Simulation summary

Cu2BeSnTe4 [I-4] | r2SCAN+rVV10 | Cu RMS displacement per axis at 298 K: 0.124 Å | Be RMS displacement per axis at 298 K: 0.115 Å | Sn RMS displacement per axis at 298 K: 0.102 Å | Te RMS displacement per axis at 298 K: 0.100 Å
Sc2SeO6 [P321] | r²SCAN | Sc RMS displacement per axis at 298 K: 0.067 Å | Se RMS displacement per axis at 298 K: 0.057 Å | O RMS displacement per axis at 298 K: 0.078 Å
gamma-eucryptite (LiAlSiO4) | r²SCAN | Li RMS displacement per axis at 298 K: 0.116 Å | Al RMS displacement per axis at 298 K: 0.074 Å | Si RMS displacement per axis at 298 K: 0.071 Å | O RMS displacement per axis at 298 K: 0.091 Å
BaSrAg2As2 [P-3m1] | r2SCAN+rVV10 | Ba RMS displacement per axis at 298 K: 0.098 Å | Sr RMS displacement per axis at 298 K: 0.100 Å | Ag RMS displacement per axis at 298 K: 0.109 Å | As RMS displacement per axis at 298 K: 0.101 Å
BiNi2InO6 [R3] | r2SCAN+U | Bi RMS displacement per axis at 298 K: 0.057 Å | Ni RMS displacement per axis at 298 K: 0.066 Å | In RMS displacement per axis at 298 K: 0.065 Å | O RMS displacement per axis at 298 K: 0.074 Å
GaOCl (gallium oxychloride) [Pmmn] | r2SCAN+rVV10 | Ga RMS displacement per axis at 298 K: 0.084 Å | O RMS displacement per axis at 298 K: 0.088 Å | Cl RMS displacement per axis at 298 K: 0.111 Å
SrCaCr2O8 [I-4m2] | r²SCAN | Sr RMS displacement per axis at 298 K: 0.093 Å | Ca RMS displacement per axis at 298 K: 0.103 Å | Cr RMS displacement per axis at 298 K: 0.092 Å | O RMS displacement per axis at 298 K: 0.128 Å
Y3InO [Pm-3m] | r²SCAN | Y RMS displacement per axis at 298 K: 0.083 Å | In RMS displacement per axis at 298 K: 0.085 Å | O RMS displacement per axis at 298 K: 0.083 Å
Ba2ZnSe2F2 [P-4m2] | r²SCAN | Ba RMS displacement per axis at 298 K: 0.097 Å | Zn RMS displacement per axis at 298 K: 0.108 Å | Se RMS displacement per axis at 298 K: 0.101 Å | F RMS displacement per axis at 298 K: 0.111 Å
K3CuS2 [R-3c] | r2SCAN+rVV10 | K RMS displacement per axis at 298 K: 0.161 Å | Cu RMS displacement per axis at 298 K: 0.143 Å | S RMS displacement per axis at 298 K: 0.149 Å
Pr3Al4Si6 [P-3m1] | r²SCAN | Pr RMS displacement per axis at 298 K: 0.078 Å | Al RMS displacement per axis at 298 K: 0.089 Å | Si RMS displacement per axis at 298 K: 0.084 Å
Sr5Ga2N4 [Cmce] | r²SCAN | Sr RMS displacement per axis at 298 K: 0.096 Å | Ga RMS displacement per axis at 298 K: 0.101 Å | N RMS displacement per axis at 298 K: 0.093 Å
HgBeSe2 [I-42d] | r²SCAN | Hg RMS displacement per axis at 298 K: 0.144 Å | Be RMS displacement per axis at 298 K: 0.107 Å | Se RMS displacement per axis at 298 K: 0.098 Å
TiCuGe [Pnma] | r²SCAN | Ti RMS displacement per axis at 298 K: 0.074 Å | Cu RMS displacement per axis at 298 K: 0.085 Å | Ge RMS displacement per axis at 298 K: 0.074 Å
KAuF4 (potassium tetrafluoroaurate) [I4/mcm] | r²SCAN | K RMS displacement per axis at 298 K: 0.142 Å | Au RMS displacement per axis at 298 K: 0.124 Å | F RMS displacement per axis at 298 K: 0.175 Å
Y2ScIn3Se6 [C2/m] | r2SCAN+rVV10 | Y RMS displacement per axis at 298 K: 0.102 Å | Sc RMS displacement per axis at 298 K: 0.102 Å | In RMS displacement per axis at 298 K: 0.187 Å | Se RMS displacement per axis at 298 K: 0.106 Å